First-principles data

Task: estimate the r2SCAN+rVV10 result for Cs2AuF (Pnma, no. 62).
Answer: nearest neighbours (Cs–F) 2.75 Å and nearest neighbours (Au–F) 3.57 Å